DFT results

When the (100) Rh3Cu7 surface (C2/m) (12.9 Å film) is calculated with DFT-PBEsol, the workfunction is 4.5 eV.